First-principles data

monoclinic HgSbTeI in #8, (010) slab, 6.4 Å film
functional: rVV10
VBM depth below vacuum: 5.07 eV

tetragonal MgBeZn₂O₄ in #121, (100) slab, 6.6 Å film
functional: HSE06
electron affinity χ: 5.38 eV